First-principles data

Crystal & Symmetry & Theory & Average DOS within approximately ±0.4 eV of the Fermi level [states/eV per atom] \\
\hline
AlB2-type MgB2 & P6/mmm & PBEsol+SOC & 0.229 \\